First-principles data

We ran r²SCAN+rVV10 on the (411) facet of In<sub>8</sub>Bi [I4/mmm, No. 139] (remark: perhaps lowered by a distortion) and found that its surface energy is 0.47 J/m2.
When the (01-14) facet of ZnIn<sub>2</sub>As<sub>2</sub>Te [P3m1, No. 156] is calculated with r²SCAN+rVV10, the surface energy is 0.62 J/m2.
We ran r²SCAN+rVV10 on the (101) surface of Ag2SnTe3 [Imm2] and found that its surface energy is 0.40 J/m2.
We ran r²SCAN on the (105) facet of Ti<sub>3</sub>NbTc<sub>4</sub> [I4/mmm, No. 139] and found that its surface energy is 2.98 J/m2.
When the (11-20) surface of Mg3Hf5O13 [R-3] is calculated with r²SCAN, the surface energy is 1.26 J/m2.
We ran r²SCAN on the (11-20) facet of Ni<sub>2</sub>Si<sub>3</sub>P<sub>3</sub> [R-3, No. 148] (non-spin-polarized) and found that its surface energy is 1.24 J/m2.
We ran r²SCAN on the (111) surface of Sc2FeRu2Al [Cmcm] and found that its surface energy is 2.08 J/m2.
When the (01-12) facet of LiAuGa<sub>2</sub>O<sub>4</sub> [P-3m1, No. 164] is calculated with r²SCAN, the surface energy is 0.88 J/m2.
We ran r²SCAN on the (3-1-21) facet of Mn<sub>3</sub>CoSi<sub>4</sub> [R3, No. 146] and found that its surface energy is 1.81 J/m2.
When the (111) facet of thorium digermanide [Cmcm, No. 63] is calculated with r²SCAN, the surface energy is 0.94 J/m2.
We ran r²SCAN on the (311) surface of spinel MgGa2O4 [Fd-3m] (remark: may be polar) and found that its surface energy is 1.66 J/m2.
We ran r²SCAN on the (11-21) facet of MoNiP [P-62m, No. 189] (non-spin-polarized) and found that its surface energy is 1.86 J/m2.
When the (100) surface of C3S2 [Cmce] is calculated with r²SCAN+rVV10, the surface energy is 0.11 J/m2.
When the (01-12) facet of MnNi<sub>2</sub>In<sub>2</sub> [P-3m1, No. 164] is calculated with r²SCAN, the surface energy is 1.32 J/m2.
When the (11-20) surface of TaCu3Po3Se [R3m] is calculated with r²SCAN, the surface energy is 0.49 J/m2.
We ran r²SCAN+rVV10 on the (100) facet of CsAcTi<sub>2</sub>O<sub>6</sub> [Pm-3m, No. 221] (remark: may be polar) and found that its surface energy is 0.87 J/m2.
We ran r²SCAN+rVV10 on the (110) facet of Cs<sub>4</sub>PdTe<sub>2</sub>Br<sub>2</sub> [Cmmm, No. 65] and found that its surface energy is 0.27 J/m2.
When the (211) facet of Zn<sub>2</sub>PCl [I-42d, No. 122] is calculated with r²SCAN, the surface energy is 0.50 J/m2.
We ran r²SCAN on the (10-12) facet of Zr<sub>2</sub>BN [P6<sub>3</sub>/mmc, No. 194] and found that its surface energy is 2.24 J/m2.
When the (100) facet of LiCuSi<sub>2</sub>B<sub>12</sub> [C2/m, No. 12] is calculated with r²SCAN, the surface energy is 2.24 J/m2.
When the (101) facet of Sc<sub>3</sub>Ag<sub>2</sub>Zn<sub>2</sub> [Immm, No. 71] is calculated with r²SCAN, the surface energy is 1.26 J/m2.
We ran r²SCAN on the (100) facet of Al<sub>3</sub>PSe<sub>3</sub> [Cmc2<sub>1</sub>, No. 36] and found that its surface energy is 0.38 J/m2.
When the (10-14) facet of Zr<sub>2</sub>Fe<sub>3</sub>Ni [R-3m, No. 166] is calculated with r²SCAN, the surface energy is 2.46 J/m2.
When the (10-14) facet of Mo<sub>3</sub>NiGe<sub>3</sub>Si [R3, No. 146] (non-spin-polarized) is calculated with r²SCAN, the surface energy is 1.77 J/m2.